First-principles data

| compound | space group | case | method | remark | sum of Li atomic spin populations [electrons] | sum of Pt atomic spin populations [electrons] | sum of Si atomic spin populations [electrons] |
|---|---|---|---|---|---|---|---|
| diamond cubic Si | No. 227 | lithium in an interstitial position next to substitutional platinum, defect charge 0, electron spin 1/2, point symmetry ~C1 | DD-PBE0 on HSE06 geometries | the ground state is unsure | 0.01 | 0.22 | 0.77 |